Computed values

Calculations on AlN (No. 186) (wurtzite phase, under uniaxial tensile stress in the [2-1-10] direction) with PBEsol yield a true stress in tension at 15% strain of 30.8 GPa, a true stress in tension at 15.7% strain of 31.0 GPa, a true stress in tension at 16.2% strain of 31.2 GPa and a true stress in tension at 16.6% strain of 30.4 GPa.